First-principles data

Compound	System	Method	Remark	Result
free-standing (111) slab of polar orthorhombic (Pca21) Hf0.5Zr0.5O2 with 3 cation layers	polar axis c, Hf and Zr in alternate planes, in-plane lattice relaxed, with areas as cut, bare	HSE06 on r²SCAN+rVV10 geometries	not checked against measurements; includes the effect of the field from its faces' net charge	slab energy in excess of the bulk crystal divided by the total area of both surfaces 1.165 J/m^2; E − E(bulk monoclinic P21/c) 616.4 meV per cation
free-standing (001) slab of polar orthorhombic (Pca21) HfO2 with 6 cation layers	polar axis ∥ c, H2O coverage of 1 per 26 Å² cell on each face, face signs from as-cut P	PBEsol on r²SCAN+rVV10 geometries	not checked against measurements; the film left that phase as it relaxed, and what it became depends on the search	surface excess energy per unit area relative to the parent crystal and gaseous H2O at 0 K, averaged over both sides 0.646 J/m^2; relative energy ΔE taking the bulk m-phase (P21/c) and isolated H2O at 0 K as zero 236.1 meV per cation
free-standing (011) slab of polar orthorhombic (Pca21) ZrO2 with 8 cation layers	polar c axis, 1 O replaced by 2 Cl apiece on each surface per 38 Å² cell, faces labeled by the as-cut polarization	r²SCAN on r²SCAN+rVV10 geometries	not checked against measurements; the film left that phase as it relaxed, and what it became depends on the search	surface excess energy per unit area, averaged over the top and bottom surfaces and referenced to the crystal and free HCl and H2O at 0 K 0.607 J/m^2; energy with respect to the bulk monoclinic (P21/c) phase and isolated HCl and H2O molecules at 0 K 229.2 meV per cation; E_vac at the face with positive polarisation charge referenced to E_vac at the face with negative polarisation charge 0.00 eV